Crystal  Symmetry  System  Theory  Result
Sr2Mn2O5  Pbam, no. 55  (010) surface plane, terminated by a half-occupied layer of O over O and Mn  r2SCAN+U  offset of occupied surface levels above the VB edge 0.46 eV; bulk CBM minus lowest unoccupied surface-state energy 0.34 eV; mean in-plane tensile surface stress -0.1 N/m
Ca2MnTaO6  P2_1/m, no. 11  (12-1) surface plane, terminated by a half-occupied layer of O over a half-occupied layer of O and 2 O  r2SCAN+U  offset of occupied surface levels above the VB edge 0.19 eV; mean in-plane tensile surface stress 1.1 N/m
BaSeO3  P2_1/m, no. 11  (11-1) surface plane, terminated by O over SeO  DFT-r2SCAN  offset of occupied surface levels above the VB edge 0.11 eV; mean in-plane tensile surface stress 0.6 N/m
Ca2MoO4  Pbca, no. 61  (010) surface plane, terminated by O over Ca  r2SCAN+U  offset of occupied surface levels above the VB edge 0.21 eV; mean in-plane tensile surface stress -0.7 N/m
Cu(IO3)2  P21  (100) surface, ending in O over O and O  DFT-r2SCAN  offset of occupied surface levels above the VB edge 0.13 eV; bulk CBM minus lowest unoccupied surface-state energy 0.29 eV; mean in-plane tensile surface stress 0.2 N/m
Gd4Zr3O12  P-1  (1-20) surface, ending in O over O and 2 O  DFT-r2SCAN  offset of occupied surface levels above the VB edge 0.29 eV; bulk CBM minus lowest unoccupied surface-state energy 0.18 eV; mean in-plane tensile surface stress 2.5 N/m
Rb2Pt(CN)4  Imma, no. 74  (001) surface plane, terminated by 2 N over a half-occupied layer of Rb and 2 C  DFT-r2SCAN  offset of occupied surface levels above the VB edge 0.55 eV; mean in-plane tensile surface stress 0.3 N/m
K3Nb3O6(BO3)2  P-62m, no. 189  (10-10) surface plane, terminated by a half-occupied layer of O over K  DFT-r2SCAN  offset of occupied surface levels above the VB edge 1.39 eV; mean in-plane tensile surface stress 2.4 N/m
Ag2PdP2O7  C2/c, no. 15  (20-1) surface plane, terminated by a half-occupied layer of PdO2 over O  DFT-r2SCAN  offset of occupied surface levels above the VB edge 0.16 eV; mean in-plane tensile surface stress 0.5 N/m
CsNiBr3  P6_3/mmc, no. 194  (11-20) surface plane, terminated by Br over CsNiBr  r2SCAN+U+rVV10  offset of occupied surface levels above the VB edge 0.45 eV; mean in-plane tensile surface stress -0.1 N/m
Ruddlesden–Popper Ba3Sn2O7  -  (001) surface plane, terminated by O over Ba  DFT-r2SCAN  offset of occupied surface levels above the VB edge 0.11 eV; mean in-plane tensile surface stress 1.3 N/m
BiInO3  C2/c, no. 15  (110) surface plane, terminated by a half-occupied layer of In over O  DFT-r2SCAN  offset of occupied surface levels above the VB edge 0.23 eV; bulk CBM minus lowest unoccupied surface-state energy 0.96 eV; mean in-plane tensile surface stress -0.2 N/m
RbFe(SeO3)(SeO4)  R-3m  (10-110) surface, ending in O over O, O and Se  r2SCAN+U  offset of occupied surface levels above the VB edge 0.83 eV; mean in-plane tensile surface stress 0.9 N/m
2H-AgCoO2  P63/mmc  (10-10) surface, ending in AgO2 over 2 Co  r2SCAN+U  offset of occupied surface levels above the VB edge 0.66 eV; mean in-plane tensile surface stress 0.9 N/m
BaC2O2N2  R-3c, no. 167  (10-110) surface plane, terminated by O over N  DFT-r2SCAN  offset of occupied surface levels above the VB edge 0.46 eV; mean in-plane tensile surface stress 0.0 N/m
CsYP2O7  P2_1/c, no. 14  (001) surface plane, terminated by O over O and Cs  DFT-r2SCAN  offset of occupied surface levels above the VB edge 0.59 eV; mean in-plane tensile surface stress 0.5 N/m
AgGaGeSe4  I-4, no. 82  (100) surface plane, terminated by a half-occupied layer of Se over a half-occupied layer of Se and AgGaGe  r2SCAN+rVV10  offset of occupied surface levels above the VB edge 0.43 eV; mean in-plane tensile surface stress -0.1 N/m
Sr2PbO4  Pbam, no. 55  (111) surface plane, terminated by 2 O over Sr  DFT-r2SCAN  offset of occupied surface levels above the VB edge 0.22 eV; mean in-plane tensile surface stress 0.1 N/m
Al5C3N  P63mc  (10-10) surface, ending in Al3CN over Al4C4  DFT-r2SCAN  offset of occupied surface levels above the VB edge 0.11 eV; mean in-plane tensile surface stress 0.4 N/m
BiMnGeO5  C2/c  (100) surface, ending in O over O and BiMnGeO  r2SCAN+U  offset of occupied surface levels above the VB edge 0.15 eV; bulk CBM minus lowest unoccupied surface-state energy 0.19 eV; mean in-plane tensile surface stress 2.9 N/m
cubic Zn2Ti3O8  -  (210) surface plane, terminated by O over Zn and TiO3  DFT-r2SCAN  offset of occupied surface levels above the VB edge 0.56 eV; mean in-plane tensile surface stress -0.1 N/m
Y2CuFeO6  P2_1/c, no. 14  (010) surface plane, terminated by 2 O over Y  r2SCAN+U  offset of occupied surface levels above the VB edge 0.32 eV; mean in-plane tensile surface stress 1.7 N/m
MgCrO4  C2/m, no. 12  (010) surface plane, terminated by 2 O (out of 6 O) over Mg, Cr, 4 O (out of 6 O) and Mg2Cr2O4  DFT-r2SCAN  offset of occupied surface levels above the VB edge 0.14 eV; mean in-plane tensile surface stress 0.9 N/m
Cu(NH3)2Br  C2/c, no. 15  (001) surface plane, terminated by H over a half-occupied layer of Cu and NH  r2SCAN+rVV10  offset of occupied surface levels above the VB edge 0.25 eV; mean in-plane tensile surface stress 0.1 N/m